Computed values

When a near-interface V_N–F defect in the Al2O3/GaN(0001) stack (interface 2 (Al2O3 on N-polar GaN(000-1)), 0.9 Å into the GaN) is calculated with DFT-HSE06 (remark: one site in one model; a lower state of another sort isn't counted; not checked against measurements), the F binding energy, EF at the valence band top of GaN, reference interstitial F 5.1 Å into GaN, positive when bound is 5.11 eV.